Calculated properties

HSE06 gives Cu₇HfMo₃O₂₀C (P1) a maximum local magnetic moment of 0.75 Bohr magnetons, a magnetization of 0.13 T and an energy of the lowest non-ferromagnetic order relative to the ferromagnetic state of -10 meV per magnetic atom.

r²SCAN gives CaPt (P63/mmc) a magnetization M of 0.00 Bohr magnetons per atom.

r²SCAN gives a (103)-oriented Th₃As₂Se surface (Immm) an adsorption energy of the undissociated CO molecule with the r²SCAN meta-GGA of -1.43 eV.

r2SCAN+U gives Tl2Ba5Mn5(SO4)12 (P1) a bulk modulus B_0 of 36 GPa.